Simulation summary

According to r2SCAN+rVV10, RuRb4O4 in C2/m (remark: doubtful) has a mh* (harmonic average over directions) of 5.671 m_e.

At the r2SCAN+rVV10 level, WV2HfO10 in P4 (remark: doubtful) shows a mh* (harmonic average over directions) of 0.583 m_e.

At the HISS level, Sr3CaSiGeO8 in C2 (remark: doubtful) shows a mh* (harmonic average over directions) of 2.160 m_e.

According to DFT (PBEsol), CdBe4S4Se in R3m has a mh* (harmonic average over directions) of 0.471 m_e.

At the r2SCAN meta-GGA level, Hg2Pb2Se3Te in R3m shows a mh* (harmonic average over directions) of 0.522 m_e.

According to DFT (PBEsol), ZnHg2Mg2S5 in R3m has a mh* (harmonic average over directions) of 0.334 m_e, a G_VRH of 18.22 GPa, a polycrystalline Young's modulus (Hill) of 49.72 GPa, a c11 of 91.26 GPa and a c12 of 49.20 GPa.

At the WC level, ZrGeO4 in Cmmm shows a mh* (harmonic average over directions) of 1.686 m_e.

At the r2SCAN+D3(BJ) level, Sr2H4Se3S in Cm shows a mh* (harmonic average over directions) of 0.770 m_e, a highest Γ-point phonon frequency of the simulation cell of 2671 1/cm and a SrH2S2–SrH2Se2 mixing energy (P-3m1 endmembers as reference) of 1.257 meV/atom.

According to DFT (PBEsol), Zr2HfO6 in P-31m has a mh* (harmonic average over directions) of 1.048 m_e, a G_VRH of 102.5 GPa, a polycrystalline Young's modulus (Hill) of 263.4 GPa, a c11 of 371.0 GPa and a c12 of 174.7 GPa.

At the TASK level, NaGaSe2 in I-42d shows a mh* (harmonic average over directions) of 0.697 m_e.

At the r2SCAN meta-GGA level, kesterite copper cadmium germanium sulfide in I-4 shows a mh* (harmonic average over directions) of 0.366 m_e and a highest Γ-point phonon frequency of the simulation cell of 353.6 1/cm.

At the r2SCAN meta-GGA level, CdPb3STe3 in R3m shows a mh* (harmonic average over directions) of 0.311 m_e.

At the r2SCAN meta-GGA level, K2RbI3 in P-3m1 shows a mh* (harmonic average over directions) of 1.149 m_e.

According to TASK, PtRbO6Br in P312 (remark: doubtful) has a mh* (harmonic average over directions) of 5.369 m_e.

At the HLE16 level, AlSc2Y2N5 in Immm shows a mh* (harmonic average over directions) of 0.427 m_e.

According to GAM, TaLu2YO7 in Cmcm has a mh* (harmonic average over directions) of 1.645 m_e.

At the TM level, Zn3Mg2Se5 in R3m shows a mh* (harmonic average over directions) of 0.387 m_e.

At the TASK level, In2PAs in R-3m shows a mh* (harmonic average over directions) of 0.134 m_e.

According to r2SCAN meta-GGA, KNO2 (potassium nitrite) in C2 (remark: doubtful) has a mh* (harmonic average over directions) of 5.900 m_e.

According to mTASK, AgCaSrSb in F-43m has a mh* (harmonic average over directions) of 0.081 m_e.

At the DFT (PBEsol) level, TiCu3NaS4 in P-43m shows a mh* (harmonic average over directions) of 0.760 m_e, a G_VRH of 13.95 GPa, a polycrystalline Young's modulus (Hill) of 38.81 GPa, a c11 of 98.15 GPa and a c12 of 39.84 GPa.

According to PBEsol+D3, Cd2Zn2STe3 in C2 has a mh* (harmonic average over directions) of 0.207 m_e and a Zn4STe3–Cd4STe3 mixing energy (I-42m endmembers as reference) of -1.016 meV/atom.

At the DFT (PBEsol) level, CsCa4P2As in P4/mmm shows a mh* (harmonic average over directions) of 0.483 m_e, a c11 of 56.29 GPa, a c12 of 13.41 GPa, a c13 of 4.39 GPa and a c33 of 23.78 GPa.

According to r2SCAN meta-GGA, HfLi2Na2O4 in C2/m (remark: doubtful) has a mh* (harmonic average over directions) of 1.431 m_e.

At the DFT-LDA level, Ba3OS2 in P-3m1 shows a mh* (harmonic average over directions) of 0.622 m_e, a G_VRH of 25.64 GPa, a polycrystalline Young's modulus (Hill) of 66.99 GPa, a c11 of 84.27 GPa and a c12 of 46.30 GPa.

At the DFT (PBEsol) level, SnLi2MgTe4 in I-4 shows a mh* (harmonic average over directions) of 0.392 m_e, a G_VRH of 8.83 GPa, a polycrystalline Young's modulus (Hill) of 23.69 GPa, a c11 of 31.27 GPa and a c12 of 19.89 GPa.

At the DFT (PBEsol) level, ZnCuAgSiTeSe3 in P1 shows a mh* (harmonic average over directions) of 0.235 m_e, a G_VRH of 22.76 GPa, a polycrystalline Young's modulus (Hill) of 60.89 GPa, a highest Γ-point phonon frequency of the simulation cell of 369.7 1/cm, an AgCuZnSiSe4–AgCuZnSiTe4 mixing energy (I-4 endmembers as reference) of 10.42 meV/atom and a Poisson's ratio (Voigt–Reuss–Hill average) of 0.338.

According to WC, Zn2Cd3S4Se in R3m has a mh* (harmonic average over directions) of 0.314 m_e.

According to HLE16, Ga4InP5 in Imm2 has a mh* (harmonic average over directions) of 0.320 m_e.

According to DFT (PBEsol), InLaS2 in R-3m has a mh* (harmonic average over directions) of 0.358 m_e, a G_VRH of 20.47 GPa, a polycrystalline Young's modulus (Hill) of 53.10 GPa, a c11 of 73.63 GPa and a c12 of 25.85 GPa.

According to DFT-LDA, GaIn3Au4Hf4 in P-43m has a mh* (harmonic average over directions) of 0.550 m_e.

According to OFR2, Mg2Ge3O8 in C2/m has a mh* (harmonic average over directions) of 2.625 m_e.